Relaxed structures from a DFT study of CO adsorbed on Al/Rh-terminated RhAl(110) precovered with 4.0 Cl per nm²

They can include metastable forms and reference structures, such as a clean host or a free molecule. Learned potentials proposed many of the starting structures, and made any amorphous part.

A slab (Al32CCl4ORh32), relaxed in rev-vdW-DF2 with the first 32 atoms held:
70
Lattice="10.3569 0 0 -3.4523 9.7646 0 0 0 22.5" pbc="T T F"
Rh 0.863 1.221 6
Al 3.452 1.221 6
Rh 6.042 1.221 6
Al 8.631 1.221 6
Al 0 3.662 6
Rh 2.589 3.662 6
Al 5.178 3.662 6
Rh 7.768 3.662 6
Rh -0.863 6.103 6
Al 1.726 6.103 6
Rh 4.315 6.103 6
Al 6.905 6.103 6
Al -1.726 8.544 6
Rh 0.863 8.544 6
Al 3.452 8.544 6
Rh 6.042 8.544 6
Al 0 0 8.114
Rh 2.589 0 8.114
Al 5.178 0 8.114
Rh 7.768 0 8.114
Rh -0.863 2.441 8.114
Al 1.726 2.441 8.114
Rh 4.315 2.441 8.114
Al 6.905 2.441 8.114
Al -1.726 4.882 8.114
Rh 0.863 4.882 8.114
Al 3.452 4.882 8.114
Rh 6.042 4.882 8.114
Rh -2.589 7.324 8.114
Al 0 7.324 8.114
Rh 2.589 7.324 8.114
Al 5.179 7.324 8.114
Rh 0.866 1.204 10.204
Al 3.448 1.201 10.246
Al 8.623 1.226 10.215
Rh 6.012 1.253 10.228
Rh 2.634 3.642 10.217
Al 5.198 3.676 10.247
Rh 7.764 3.66 10.189
Rh -0.848 6.089 10.171
Al 1.739 6.095 10.218
Rh 4.317 6.112 10.227
Al 6.902 6.101 10.207
Al -1.73 8.535 10.241
Rh 0.861 8.544 10.183
Rh 6.036 8.544 10.214
Al 0.011 3.656 10.252
Al 3.447 8.557 10.264
Rh -0.835 2.389 12.23
Rh 6.125 4.889 12.245
Rh -2.542 7.226 12.211
Rh 7.848 0.029 12.254
Al 1.691 2.45 12.328
Rh 0.873 4.936 12.259
Rh 2.515 7.317 12.263
Rh -0.803 9.693 12.274
Rh 4.3 2.417 12.43
Al 6.864 2.505 12.44
Al -1.648 4.823 12.353
Al 3.544 4.84 12.376
Al -0.033 7.313 12.357
Al 5.109 7.406 12.42
Al 1.763 9.723 12.361
Al -3.415 9.731 12.452
Cl 7.894 1.617 14.324
C 4.245 2.392 14.314
Cl 2.478 5.597 14.292
Cl 6.17 6.577 14.297
Cl 1.222 0.102 14.431
O 4.213 2.37 15.466

A slab (Al32CCl4ORh32), relaxed in rev-vdW-DF2 with the first 32 atoms held:
70
Lattice="10.3569 0 0 -3.4523 9.7646 0 0 0 22.5" pbc="T T F"
Rh 0.863 1.221 6
Al 3.452 1.221 6
Rh 6.042 1.221 6
Al 8.631 1.221 6
Al 0 3.662 6
Rh 2.589 3.662 6
Al 5.178 3.662 6
Rh 7.768 3.662 6
Rh -0.863 6.103 6
Al 1.726 6.103 6
Rh 4.315 6.103 6
Al 6.905 6.103 6
Al -1.726 8.544 6
Rh 0.863 8.544 6
Al 3.452 8.544 6
Rh 6.042 8.544 6
Al 0 0 8.114
Rh 2.589 0 8.114
Al 5.178 0 8.114
Rh 7.768 0 8.114
Rh -0.863 2.441 8.114
Al 1.726 2.441 8.114
Rh 4.315 2.441 8.114
Al 6.905 2.441 8.114
Al -1.726 4.882 8.114
Rh 0.863 4.882 8.114
Al 3.452 4.882 8.114
Rh 6.042 4.882 8.114
Rh -2.589 7.324 8.114
Al 0 7.324 8.114
Rh 2.589 7.324 8.114
Al 5.179 7.324 8.114
Rh 0.87 1.218 10.181
Al 3.442 1.206 10.248
Al 8.622 1.228 10.214
Rh 6.01 1.256 10.221
Rh 2.628 3.645 10.229
Al 5.194 3.679 10.248
Rh 7.77 3.655 10.2
Rh -0.851 6.1 10.189
Al 1.734 6.098 10.22
Rh 4.322 6.106 10.216
Al 6.901 6.101 10.204
Al -1.724 8.534 10.237
Rh 0.849 8.54 10.205
Rh 6.019 8.543 10.189
Al 0.012 3.663 10.264
Al 3.441 8.553 10.255
Rh 6.124 4.896 12.245
Rh 2.526 7.325 12.234
Rh 7.766 7.266 12.198
Rh 2.502 0.032 12.279
Rh 7.833 0.034 12.252
Rh -0.833 2.371 12.26
Al -1.656 4.843 12.349
Rh 0.851 4.961 12.268
Al 1.757 9.73 12.325
Al 6.917 9.719 12.321
Rh 4.306 2.413 12.431
Al 1.682 2.46 12.366
Al 6.855 2.512 12.435
Al 3.535 4.851 12.378
Al 5.092 7.401 12.433
Al -0.037 7.353 12.508
Cl 7.916 1.655 14.318
C 4.271 2.382 14.316
Cl 2.435 5.563 14.292
Cl 6.139 6.553 14.32
Cl -0.324 8.557 14.467
O 4.25 2.359 15.467

A slab (Al32CCl4ORh32), relaxed in rev-vdW-DF2 with the first 32 atoms held:
70
Lattice="10.3569 0 0 -3.4523 9.7646 0 0 0 22.5" pbc="T T F"
Rh 0.863 1.221 6
Al 3.452 1.221 6
Rh 6.042 1.221 6
Al 8.631 1.221 6
Al 0 3.662 6
Rh 2.589 3.662 6
Al 5.178 3.662 6
Rh 7.768 3.662 6
Rh -0.863 6.103 6
Al 1.726 6.103 6
Rh 4.315 6.103 6
Al 6.905 6.103 6
Al -1.726 8.544 6
Rh 0.863 8.544 6
Al 3.452 8.544 6
Rh 6.042 8.544 6
Al 0 0 8.114
Rh 2.589 0 8.114
Al 5.178 0 8.114
Rh 7.768 0 8.114
Rh -0.863 2.441 8.114
Al 1.726 2.441 8.114
Rh 4.315 2.441 8.114
Al 6.905 2.441 8.114
Al -1.726 4.882 8.114
Rh 0.863 4.882 8.114
Al 3.452 4.882 8.114
Rh 6.042 4.882 8.114
Rh -2.589 7.324 8.114
Al 0 7.324 8.114
Rh 2.589 7.324 8.114
Al 5.179 7.324 8.114
Rh 0.862 1.233 10.205
Al 3.457 1.22 10.217
Rh 6.068 1.192 10.223
Al 8.64 1.239 10.246
Al 0.013 3.661 10.241
Rh 2.592 3.654 10.193
Rh 7.773 3.667 10.196
Rh -0.878 6.114 10.214
Al 1.722 6.106 10.208
Rh 4.312 6.098 10.18
Al 6.898 6.107 10.216
Rh 0.862 8.539 10.212
Al 3.442 8.526 10.247
Rh 6.006 8.57 10.205
Al 5.174 3.657 10.264
Al -1.745 8.555 10.253
Rh 2.569 0.069 12.232
Rh 0.911 4.917 12.204
Rh 2.604 7.262 12.25
Rh 4.242 2.427 12.267
Al 6.866 2.491 12.341
Rh 9.431 2.501 12.267
Rh 6.017 4.949 12.258
Rh 7.65 7.327 12.259
Rh 7.771 0.028 12.438
Al 3.495 4.832 12.381
Al -1.686 4.863 12.386
Al 5.105 7.347 12.356
Al -0.112 7.401 12.368
Al 1.776 9.71 12.383
Al -3.42 9.756 12.364
Al 1.681 2.477 12.505
C 7.81 0.071 14.323
Cl 4.17 0.722 14.296
Cl 7.685 5.717 14.304
Cl 0.939 6.657 14.287
Cl 0.456 2.358 14.468
O 7.824 0.105 15.476
